Computed values

Compound, System, Theory, Remark, Ionization potential [eV]
GeBiInS4, sheet, r²SCAN, doubtful, 6.21
HfSSe, "sheet, +1.6% uniaxial strain along a shortest lattice vector", LDA, -, 5.99
diantimony tritelluride, "two-dimensional crystal, both in-plane lattice constants changed by -3%", PBE+D3(BJ), -, 4.50
InBi₂SbS₆, two-dimensional crystal, PBEsol+D3(BJ), doubtful, 6.17